Calculated properties

Compound	Case	Functional	Remark	⁶⁹Ga quadrupole coupling constant [MHz]	net unpaired spin inside the atomic Voronoi polyhedron [electrons]
GaN	Mn–vacancy complex (Mn_Ga–Va_Ga), charge -3, spin 2, about Cs symmetry, nucleus: Ga with 4 N at 1.87 to 1.97 Å, 3.14 Å from the atom with the most spin, mean of 2 alike	DD-PBE0 on HSE06 geometries	may be spin-contaminated	-22.0	0.017
monoclinic Ga2O3	W substitutional on Ga (W_Ga), charge 0, spin 3/2, on the Ga site with 6 O at a mean 2.00 Å, about Cs symmetry, nucleus: Ga with 6 O at 1.92 to 2.08 Å, 3.1 Å from the atom with the most spin, mean of 2 alike	PBEsol on HSE06 geometries	-	-6.74	0.018